## triclinic CoO8P2SrZn (No. 2)
r²SCAN+U results
electron density of states mass: 22 m_e
effective density of conduction states at 300 K: 2.5e+21 per cm³
distance to the next conduction band of its spin: 0.05 eV
hole mass: 47 m_e
hole density of states mass: 13 m_e
effective density of valence states at 300 K: 1.1e+21 per cm³

## orthorhombic CuSeSnTe2Y (No. 63)
r²SCAN+rVV10 results
electron density of states mass: 1.1 m_e
effective density of conduction states at 300 K: 3e+19 per cm³
distance to the next conduction band: 0.18 eV
hole mass: 0.74 m_e
hole density of states mass: 0.68 m_e
effective density of valence states at 300 K: 1.4e+19 per cm³

## monoclinic O12P4SnZn (No. 15)
r²SCAN results
electron density of states mass: 2.7 m_e
effective density of conduction states at 300 K: 1.1e+20 per cm³
distance to the next conduction band: 0.12 eV
hole mass: 9.4 m_e
hole density of states mass: 7.4 m_e
effective density of valence states at 300 K: 5e+20 per cm³

## triclinic C12H10Dy2O16 (No. 2)
r²SCAN+rVV10 results
electron density of states mass: 6.2 m_e
effective density of conduction states at 300 K: 3.9e+20 per cm³
distance to the next conduction band: 0.15 eV
hole mass: 4.7 m_e
hole density of states mass: 6.9 m_e
effective density of valence states at 300 K: 4.5e+20 per cm³

## trigonal cesium lithium rhodium iodide (Cs2LiRhI6) (No. 164)
r²SCAN+rVV10 results
electron density of states mass: 3.0 m_e
effective density of conduction states at 300 K: 1.3e+20 per cm³
distance to the next conduction band: 0.42 eV
hole mass: 1.3 m_e
hole density of states mass: 1.3 m_e
effective density of valence states at 300 K: 3.5e+19 per cm³

## monoclinic GeKNbO5 (No. 15)
r²SCAN results
electron density of states mass: 1.4 m_e
effective density of conduction states at 300 K: 4.2e+19 per cm³
distance to the next conduction band: 0.31 eV
hole mass: 4.1 m_e
hole density of states mass: 6.1 m_e
effective density of valence states at 300 K: 3.7e+20 per cm³

## KPbBrF2 (Cmcm)
r²SCAN results
electron density of states mass: 1.8 m_e
effective density of conduction states at 300 K: 6.1e+19 per cm³
distance to the next conduction band: 0.33 eV
hole mass: 3.2 m_e
hole density of states mass: 4.7 m_e
effective density of valence states at 300 K: 2.6e+20 per cm³

## Sr3Th2NpN6 (C2/m)
r²SCAN results
electron density of states mass: 0.59 m_e
effective density of conduction states at 300 K: 1.1e+19 per cm³
distance to the next conduction band of its spin: 0.50 eV
distance to the conduction bottom of the other spin: 0.10 eV
hole mass: 2.1 m_e
hole density of states mass: 2.9 m_e

## K3CmSb2O6 (P-3m1)
r²SCAN results
electron density of states mass: 1.2 m_e
effective density of conduction states at 300 K: 3.3e+19 per cm³
distance to the next conduction band of its spin: 0.14 eV
hole mass: 3.2 m_e
hole density of states mass: 3.9 m_e
effective density of valence states at 300 K: 1.9e+20 per cm³

## cubic RbBH4 (F-43m)
r²SCAN results
electron density of states mass: 1.6 m_e
effective density of conduction states at 300 K: 5.2e+19 per cm³
distance to the next conduction band: 2.19 eV
hole mass: 5.0 m_e
hole density of states mass: 11 m_e
effective density of valence states at 300 K: 8.6e+20 per cm³

## MnTi(BO3)2 (R-3)
r²SCAN+U results
electron density of states mass: 22 m_e
effective density of conduction states at 300 K: 2.6e+21 per cm³
distance to the next conduction band of its spin: 0.00 eV
hole mass: 3.0 m_e
hole density of states mass: 4.1 m_e
effective density of valence states at 300 K: 2.1e+20 per cm³

## orthorhombic strontium aluminum oxide (Sr2Al2O5) (No. 46)
r²SCAN results
electron density of states mass: 0.50 m_e
effective density of conduction states at 300 K: 8.8e+18 per cm³
distance to the next conduction band: 2.30 eV
hole mass: 1.5 m_e
hole density of states mass: 3.3 m_e
effective density of valence states at 300 K: 1.5e+20 per cm³